DFT results

Formula, Space group, Functional, Result
HfAuRb3F6, "P4/mbm, tetragonal", DFT (r2SCAN), magnetic moment per atom 0.00 μ_B/atom
Ru3Sc3GeAs2, "P-62m, hexagonal", DFT (r2SCAN), V/N 16.1 Å³ per atom
La4AlSe3, Pm-3m, "a learned potential, quasi-harmonic to first order, on a structure that the potential relaxed and DFT didn't", "mean linear thermal expansivity at room temperature calculated with a machine-learned force field (MLFF) 9.6 10⁻⁶/K; average linear CTE (300–1000 K, MLIP) 9.9 10⁻⁶/K; average Grüneisen parameter at room temperature from a machine-learning potential 1.44; (∂P/∂T)_V at room temperature from a machine-learned interatomic potential 2.01 MPa/K; a-axis CTE at room temperature (MLIP) 9.6 10⁻⁶/K; coefficient of thermal expansion in the b direction at room temperature calculated with a machine learning interatomic potential 9.6 10⁻⁶/K"
Tl2IBr, "P63/mmc, hexagonal", hybrid DFT (HSE06), calculated direct band gap 2.48 eV